With LDA, we obtain for AuSnY (P6₃mc) a formation energy of -0.9 eV/atom.
With r²SCAN, we obtain for Cd2Si2P3Sb (C2) a formation energy of -0.2 eV/atom.
Calculations on BN₄PSi (R3) with PBEsol yield a formation energy of -0.9 eV/atom.
With MACE-MPA-0 (machine-learned potential), we obtain for RbLiCl2 (Cmcm) a formation energy of -2.0 eV/atom.
Calculations on As₃Ga₃InP (Pmm2) with r²SCAN yield a formation energy of -0.4 eV/atom.
With PET-OMat-S (machine-learned potential), we obtain for AsCuGeP (R3m) a formation energy of 0.0 eV/atom.
Calculations on AuCu2SiS4 (I-42m) with TM (remark: doubtful: it includes the strain energy of another functional's geometry) yield a formation energy of -0.3 eV/atom.
With LDA, we obtain for CdGe₂Sb₄Zn (I-4) a formation energy of 0.0 eV/atom.
With MACE-MPA-0 (machine-learned potential), we obtain for K3RbGe2As4 (Cm) a formation energy of -0.4 eV/atom.
Calculations on monoclinic NiP₂ with SCAN (remark: doubtful: it includes the strain energy of another functional's geometry) yield a formation energy of -0.4 eV/atom. Measurements on NiP2 (C2/c) find a formation enthalpy of -40 kcal/mol, or -0.578 eV/atom (298 K).
With WC, we obtain for GeO₄Ti (P2₁/c) (remark: doubtful: it includes the strain energy of another functional's geometry) a formation energy of -2.4 eV/atom.
With HSE06, we obtain for AsBaH (P2₁/m) a formation energy of -0.9 eV/atom.
With r²SCAN+rVV10, we obtain for Ca2LaNbO6 (I4/m) a formation energy of -3.2 eV/atom.
Calculations on SSeSn₂Te₂ (Pm) with PBEsol yield a formation energy of -0.2 eV/atom.
With r²SCAN+rVV10, we obtain for Al₄NbTa₃ (Pm) a formation energy of -0.2 eV/atom.
Calculations on GaIn₃P₃Sb (R3m) with PBEsol yield a formation energy of -0.2 eV/atom.